Computed values

According to HISS, Pd2In3 in P-3m1 (+1% uniaxial strain along [11-20]) has a theoretical band gap of 0.00 eV.